{"formula": "an isolated pair of neutral Li and Br atoms", "case": "lowest electronic state found, relative to the separate atoms", "xc": "scalar-relativistic Hartree-Fock", "remark": "not checked against measurements", "interaction energy ΔE_int at 0.8 Å [eV]": 60.34, "interaction energy ΔE_int at 0.9 Å [eV]": 41.12, "interaction energy ΔE_int at 1 Å [eV]": 28.58, "interaction energy ΔE_int at 1.1 Å [eV]": 19.48, "interaction energy ΔE_int at 1.2 Å [eV]": 12.67, "interaction energy ΔE_int at 1.3 Å [eV]": 7.646}
{"formula": "isolated neutral Cr–Au diatomic system", "case": "lowest-energy state found, with respect to the isolated atoms", "xc": "scalar-relativistic Hartree-Fock", "remark": "not checked against measurements", "interaction energy ΔE_int at 2.2 Å [eV]": 0.409}
{"formula": "isolated neutral Br–Te diatomic system", "case": "lowest-energy state found, with respect to the isolated atoms", "xc": "scalar-relativistic Hartree-Fock", "remark": "not checked against measurements", "interaction energy ΔE_int at 2.2 Å [eV]": -0.230, "interaction energy ΔE_int at 2.4 Å [eV]": -0.951}
{"formula": "isolated neutral S–Zr diatomic system", "case": "lowest-energy state found, with respect to the isolated atoms", "xc": "scalar-relativistic LDA", "remark": "not checked against measurements", "interaction energy ΔE_int at 1.1 Å [eV]": 71.03, "interaction energy ΔE_int at 1.2 Å [eV]": 44.65, "interaction energy ΔE_int at 1.3 Å [eV]": 27.76, "interaction energy ΔE_int at 1.4 Å [eV]": 15.81, "interaction energy ΔE_int at 1.5 Å [eV]": 7.348, "interaction energy ΔE_int at 1.6 Å [eV]": 1.651}
{"formula": "an isolated pair of neutral Fe and Sr atoms", "case": "lowest electronic state found, relative to the separate atoms", "xc": "scalar-relativistic LDA", "remark": "not checked against measurements", "interaction energy ΔE_int at 0.6 Å [eV]": 899.0, "interaction energy ΔE_int at 0.7 Å [eV]": 522.9, "interaction energy ΔE_int at 0.8 Å [eV]": 295.6, "interaction energy ΔE_int at 0.9 Å [eV]": 170.0, "interaction energy ΔE_int at 1 Å [eV]": 100.4, "interaction energy ΔE_int at 1.1 Å [eV]": 60.24}
{"formula": "isolated neutral Xe–Pt diatomic system", "case": "lowest-energy state found, with respect to the isolated atoms", "xc": "scalar-relativistic CCSD(T)", "remark": "not checked against measurements", "interaction energy ΔE_int at 0.45 Å [eV]": 6222.6, "interaction energy ΔE_int at 0.5 Å [eV]": 4504.1, "interaction energy ΔE_int at 0.6 Å [eV]": 2524.7, "interaction energy ΔE_int at 0.7 Å [eV]": 1464.3, "interaction energy ΔE_int at 0.8 Å [eV]": 880.4, "interaction energy ΔE_int at 1 Å [eV]": 349.3}
{"formula": "isolated neutral Na–Bi diatomic system", "case": "lowest-energy state found, with respect to the isolated atoms", "xc": "scalar-relativistic PBE0", "remark": "not checked against measurements", "interaction energy ΔE_int at 0.6 Å [eV]": 783.8, "interaction energy ΔE_int at 0.7 Å [eV]": 470.3, "interaction energy ΔE_int at 0.8 Å [eV]": 297.0}
{"formula": "isolated neutral B–In diatomic system", "case": "lowest-energy state found, with respect to the isolated atoms", "xc": "scalar-relativistic PBE0", "remark": "not checked against measurements", "interaction energy ΔE_int at 0.9 Å [eV]": 68.93, "interaction energy ΔE_int at 1 Å [eV]": 44.51, "interaction energy ΔE_int at 1.1 Å [eV]": 29.28, "interaction energy ΔE_int at 1.2 Å [eV]": 19.28, "interaction energy ΔE_int at 1.3 Å [eV]": 12.48, "interaction energy ΔE_int at 1.4 Å [eV]": 7.752}
{"formula": "isolated neutral Se–Os diatomic system", "case": "lowest-energy state found, with respect to the isolated atoms", "xc": "scalar-relativistic Hartree-Fock", "remark": "not checked against measurements; lacks spin-orbit coupling, which matters here", "interaction energy ΔE_int at 1.8 Å [eV]": 3.397, "interaction energy ΔE_int at 2 Å [eV]": -0.115}
{"formula": "an isolated pair of neutral Ti and Ru atoms", "case": "lowest electronic state found, relative to the separate atoms", "xc": "scalar-relativistic MP2", "remark": "not checked against measurements; far from CCSD(T), as second order isn't enough", "interaction energy ΔE_int at 1.2 Å [eV]": 26.39, "interaction energy ΔE_int at 1.6 Å [eV]": -8.183}
{"formula": "isolated neutral C–S diatomic system", "case": "lowest-energy state found, with respect to the isolated atoms", "xc": "scalar-relativistic CCSD(T)", "remark": "not checked against measurements", "interaction energy ΔE_int at 0.8 Å [eV]": 64.47, "interaction energy ΔE_int at 0.9 Å [eV]": 35.08, "interaction energy ΔE_int at 1 Å [eV]": 16.43, "interaction energy ΔE_int at 1.1 Å [eV]": 5.172, "interaction energy ΔE_int at 1.2 Å [eV]": -1.350, "interaction energy ΔE_int at 1.3 Å [eV]": -4.903}
{"formula": "isolated neutral Mn–Pt diatomic system", "case": "lowest-energy state found, with respect to the isolated atoms", "xc": "scalar-relativistic Hartree-Fock", "remark": "not checked against measurements", "interaction energy ΔE_int at 0.3 Å [eV]": 10708.0, "interaction energy ΔE_int at 0.35 Å [eV]": 7107.7, "interaction energy ΔE_int at 0.4 Å [eV]": 4819.7, "interaction energy ΔE_int at 0.45 Å [eV]": 3376.0, "interaction energy ΔE_int at 0.5 Å [eV]": 2432.9, "interaction energy ΔE_int at 0.6 Å [eV]": 1325.9}
{"formula": "isolated neutral Ge–La diatomic system", "case": "lowest-energy state found, with respect to the isolated atoms", "xc": "scalar-relativistic CCSD(T)", "remark": "not checked against measurements", "interaction energy ΔE_int at 0.4 Å [eV]": 4939.1, "interaction energy ΔE_int at 0.45 Å [eV]": 3467.8, "interaction energy ΔE_int at 0.5 Å [eV]": 2518.7, "interaction energy ΔE_int at 0.6 Å [eV]": 1426.2, "interaction energy ΔE_int at 0.7 Å [eV]": 850.9, "interaction energy ΔE_int at 0.9 Å [eV]": 316.1}
{"formula": "isolated neutral Ca–Ta diatomic system", "case": "lowest-energy state found, with respect to the isolated atoms", "xc": "scalar-relativistic CCSD(T)", "remark": "not checked against measurements; lacks spin-orbit coupling, which matters here", "interaction energy ΔE_int at 1 Å [eV]": 142.4, "interaction energy ΔE_int at 1.1 Å [eV]": 92.37, "interaction energy ΔE_int at 1.2 Å [eV]": 60.93, "interaction energy ΔE_int at 1.3 Å [eV]": 40.67, "interaction energy ΔE_int at 1.4 Å [eV]": 26.98, "interaction energy ΔE_int at 1.5 Å [eV]": 17.90}
{"formula": "isolated neutral Li–Sr diatomic system", "case": "lowest-energy state found, with respect to the isolated atoms", "xc": "scalar-relativistic LDA", "remark": "not checked against measurements", "interaction energy ΔE_int at 0.1 Å [eV]": 7936.5, "interaction energy ΔE_int at 0.125 Å [eV]": 5500.5, "interaction energy ΔE_int at 0.15 Å [eV]": 3981.9, "interaction energy ΔE_int at 0.2 Å [eV]": 2296.3, "interaction energy ΔE_int at 0.25 Å [eV]": 1468.3, "interaction energy ΔE_int at 0.3 Å [eV]": 1013.3}
{"formula": "an isolated pair of neutral Ba and La atoms", "case": "lowest electronic state found, relative to the separate atoms", "xc": "scalar-relativistic MP2", "remark": "not checked against measurements", "interaction energy ΔE_int at 1.5 Å [eV]": 64.64, "interaction energy ΔE_int at 1.6 Å [eV]": 45.31, "interaction energy ΔE_int at 1.8 Å [eV]": 22.04, "interaction energy ΔE_int at 2 Å [eV]": 10.25, "interaction energy ΔE_int at 2.2 Å [eV]": 4.476, "interaction energy ΔE_int at 2.4 Å [eV]": 1.603}
{"formula": "isolated neutral He–Lu diatomic system", "case": "lowest-energy state found, with respect to the isolated atoms", "xc": "scalar-relativistic ωB97M-V", "remark": "not checked against measurements", "interaction energy ΔE_int at 0.8 Å [eV]": 52.26, "interaction energy ΔE_int at 0.9 Å [eV]": 34.39, "interaction energy ΔE_int at 1 Å [eV]": 23.00, "interaction energy ΔE_int at 1.1 Å [eV]": 15.43, "interaction energy ΔE_int at 1.2 Å [eV]": 10.33, "interaction energy ΔE_int at 1.3 Å [eV]": 6.896}
{"formula": "isolated neutral Sc–Mo diatomic system", "case": "lowest-energy state found, with respect to the isolated atoms", "xc": "scalar-relativistic ωB97M-V", "remark": "not checked against measurements", "interaction energy ΔE_int at 1.2 Å [eV]": 42.25, "interaction energy ΔE_int at 1.3 Å [eV]": 25.21, "interaction energy ΔE_int at 1.4 Å [eV]": 14.38, "interaction energy ΔE_int at 1.5 Å [eV]": 7.710, "interaction energy ΔE_int at 1.6 Å [eV]": 3.838, "interaction energy ΔE_int at 1.8 Å [eV]": 0.186}
{"formula": "isolated neutral Y–Pb diatomic system", "case": "lowest-energy state found, with respect to the isolated atoms", "xc": "scalar-relativistic PBE0", "remark": "not checked against measurements", "interaction energy ΔE_int at 0.35 Å [eV]": 10776.9, "interaction energy ΔE_int at 0.4 Å [eV]": 7431.4, "interaction energy ΔE_int at 0.45 Å [eV]": 5208.8, "interaction energy ΔE_int at 0.5 Å [eV]": 3725.4, "interaction energy ΔE_int at 0.6 Å [eV]": 2050.8, "interaction energy ΔE_int at 0.7 Å [eV]": 1208.9}
{"formula": "isolated neutral Sr–Os diatomic system", "case": "lowest-energy state found, with respect to the isolated atoms", "xc": "scalar-relativistic LDA", "remark": "not checked against measurements", "interaction energy ΔE_int at 0.8 Å [eV]": 601.7, "interaction energy ΔE_int at 0.9 Å [eV]": 364.4, "interaction energy ΔE_int at 1 Å [eV]": 222.1}
{"formula": "isolated neutral Na–Sr diatomic system", "case": "lowest-energy state found, with respect to the isolated atoms", "xc": "scalar-relativistic Hartree-Fock", "remark": "not checked against measurements", "interaction energy ΔE_int at 3 Å [eV]": 0.609, "interaction energy ΔE_int at 3.25 Å [eV]": 0.285, "interaction energy ΔE_int at 3.5 Å [eV]": 0.098}
{"formula": "isolated neutral Be–Bi diatomic system", "case": "lowest-energy state found, with respect to the isolated atoms", "xc": "scalar-relativistic r2SCAN", "remark": "not checked against measurements; lacks spin-orbit coupling, which matters here", "interaction energy ΔE_int at 0.8 Å [eV]": 129.4, "interaction energy ΔE_int at 0.9 Å [eV]": 82.60, "interaction energy ΔE_int at 1 Å [eV]": 54.07, "interaction energy ΔE_int at 1.1 Å [eV]": 36.15, "interaction energy ΔE_int at 1.2 Å [eV]": 24.49, "interaction energy ΔE_int at 1.3 Å [eV]": 16.68}
{"formula": "isolated neutral Ge–Lu diatomic system", "case": "lowest-energy state found, with respect to the isolated atoms", "xc": "scalar-relativistic r2SCAN", "remark": "not checked against measurements", "interaction energy ΔE_int at 1.4 Å [eV]": 28.36, "interaction energy ΔE_int at 1.5 Å [eV]": 17.99, "interaction energy ΔE_int at 1.6 Å [eV]": 11.20, "interaction energy ΔE_int at 1.8 Å [eV]": 3.659, "interaction energy ΔE_int at 2 Å [eV]": 0.315, "interaction energy ΔE_int at 2.2 Å [eV]": -1.519}
{"formula": "isolated neutral Mo–Os diatomic system", "case": "lowest-energy state found, with respect to the isolated atoms", "xc": "scalar-relativistic ωB97M-V", "remark": "not checked against measurements; lacks spin-orbit coupling, which matters here", "interaction energy ΔE_int at 1.1 Å [eV]": 134.9, "interaction energy ΔE_int at 1.2 Å [eV]": 80.13, "interaction energy ΔE_int at 1.3 Å [eV]": 46.17, "interaction energy ΔE_int at 1.4 Å [eV]": 25.43, "interaction energy ΔE_int at 1.5 Å [eV]": 12.95, "interaction energy ΔE_int at 1.6 Å [eV]": 5.655}